According to PBE, the (010) surface of PtPdSi2 (space group P21/m) (5.4 Å film) has a mean nearest-neighbour (NN) spacing of 2.400 Å, a distance between the top and bottom atomic planes of the slab of 3.420 Å and a closest atom–atom distance of 2.376 Å. According to PBE, the (001) surface of ReSTe (space group F-43m) (5.0 Å film) has a work function φ of 4.73 eV. At the PBEsol level, a substitutional Ga impurity at the Ge site in hexagonal GeO₂ (11.1% Ga doping) shows a total magnetic moment per cell of 1 μ_B. According to PBE0@PBE, a (112̄0)-oriented trigonal MgCdS₂ surface (space group P3m1) (8.2 Å thick) has a calculated minimum direct band gap of 4.216 eV. At the PBE level, rhombohedral Cs₂ZnS₂O₆ (space group R3̄m) (remark: doubtful: it relaxed to a cell whose proportions differ from the given one's by over 8%) shows an orientationally averaged effective hole mass (harmonic average) of 6.143 m_e. According to HSE06, a (112̄0)-oriented rhombohedral SrLi₄CTe surface (space group R3m) (10.6 Å thick) (remark: doubtful: the cells may differ in a second way, such as a distortion that only some of them made, so their differences needn't come from the stated change) has an electron affinity χ of 2.36 eV. At the r2SCAN level, In4PN3 (space group P-43m) shows a formation energy of -0.02 eV/atom. At the PBE+D3(BJ) level, a two-dimensional (2D) nanosheet of monoclinic SnPtS₄ (space group P2/m) (3 monolayers) shows a mean nearest-neighbour (NN) spacing of 2.429 Å, a thickness between the outermost atoms of 13.48 Å and a mean interlayer d-spacing of 5.331 Å. At the r2SCAN level, Pd3PtAs8 (space group R-3) shows a volume of 18.2 Å3/atom. According to PBE, a (100)-oriented tetragonal ZrVSi surface (space group P4/nmm) (5.5 Å thick) has a work function φ of 3.92 eV. At the optB88-vdW level, a substitutional Zr impurity at the Hf site (6-fold site) in trigonal Hf₂S₂SeTe (space group P3m1) (substitution level 1/8) shows a DOS within ~0.4 eV of EF of 0.177 states/eV per atom. At the LDA level, a two-dimensional (2D) nanosheet of hexagonal NbSe₂ (space group P6₃/mmc) (1 monolayer) shows a work function φ of 5.18 eV. According to PBEsol, a (010)-oriented monoclinic Pb₂STe surface (space group C2/m) (11.0 Å thick) has an electron affinity χ of 4.34 eV. At the LDA level, Br substituting for Te in Ga4TeSeS2 (space group P3m1) (1 in 4) shows a calculated widest gap in the density of states around EF of 0.505 eV and a calculated highest occupied to lowest unoccupied eigenvalue gap of 0.000 eV. According to SevenNet-0+D3(BJ) (machine-learned potential), tetragonal YScN₂ (space group P4/mmm) has an elastic stiffness constant C44 of 99.48 GPa, a VRH Poisson's ratio of 0.278, a speed of sound (longitudinal, polycrystalline) of 8.022 km s⁻¹, a S-wave velocity of the polycrystalline material of 4.446 km s⁻¹ and an elastic-constant Debye temperature TD of 627.0 K. At the PBE+D3(BJ) level, the (11-20) surface of Ga2NAs (space group P3m1) (3.6 Å film) shows an ionization potential (IP) of 5.27 eV. At the PBE level, a neutral Cl vacancy (1-fold site) in orthorhombic KSn₂Cl₅ (space group Fmmm) (periodic cell with 32 atoms) shows a total magnetic moment per cell of 1 μ_B and a largest atomic spin magnetic moment of 0.129 μ_B. According to LAK, a two-dimensional (2D) nanosheet of monoclinic In₆Se₅S (space group Cm) (2 monolayers) (remark: doubtful) has an ionization potential (IP) of 5.98 eV. At the PBE+D3(BJ) level, trigonal Au₃CuSn₄ (space group P3̄m1) shows a DOS within ~0.4 eV of EF of 0.341 states/eV per atom. At the LDA level, a (001)-oriented tetragonal Li₂PtF₆ surface (space group P4₂/mnm) (13.7 Å thick) shows an electron affinity χ of 4.54 eV. According to MACE-MPA-0 (machine-learned potential), monoclinic MgCdZn₆O₈ (space group Cm) has a formation energy of -1.66 eV/atom. According to RPBE, Bi substituting for Sb in Li2PtSb (space group F-43m) (1 in 8) has a DOS within ~0.4 eV of EF of 0.299 states/eV per atom. According to PBEsol, cubic Ca₃MgF₈ (space group Pm3̄m) has an average high-frequency dielectric constant of 2.296, a n_avg (long-wavelength limit, mean over directions) of 1.515 and a refractive index difference ne − no of 0.000. According to PBE+D3(BJ), a two-dimensional (2D) nanosheet of monoclinic TiSnSe₄ (space group P2/m) (2 monolayers) has a work function φ of 5.72 eV.